Rh6NiAl5 (Cmmm), (010) surface, 12.6 Å film; PBEsol; surface energy: 2.25 J m⁻²
FrPbBi (Imm2), (100) surface, 10.3 Å film; PBEsol; surface energy: 0.18 J m⁻²